Calculated properties

Compound	Symmetry	Functional	Site moments (Mo) [μB]
MoCr5	Cmmm	DFT (r2SCAN)	-1.04